formula & symmetry & case & method & result \\
\hline
Mo$_3$Al & Pm$\bar{3}$n & bound F–vacancy pair, with the vacancy on the Al site,, fluorine with 5 Mo in its first coordination shell & r²SCAN & minimum F-Mo distance 2.16 Å; F–vacancy distance (vacancy on the nearest ideal Al site) 0.89 Å \\
fluorine interstitial impurity at the Σ75 asymmetric boundary in bcc molybdenum ((3 $\bar{4}$ 0)/(2 $\bar{1}$1 10), 52.2° misorientation) & - & site no. 3 of 129 in order of increasing energy from a machine-learning potential, 0.67 solutes per nm² & r²SCAN & shortest F–Mo interatomic distance 2.14 Å; net atomic charge of the F solute from Bader analysis -0.81 e; Voronoi cell volume of the F solute 13.7 Å³ \\